Computed values

With r2SCAN meta-GGA, we obtain for InAu₄Ba in C2/m a distance between the nearest gold and indium atoms of 2.72 Å, a first-neighbor distance r(Au–Au) of 2.78 Å and a distance between the nearest barium and gold atoms of 3.24 Å.